DFT results

With DFT-PBE, we obtain for Pt₃LiPd [Cm, #8] a calculated band-gap energy of 0.00 eV.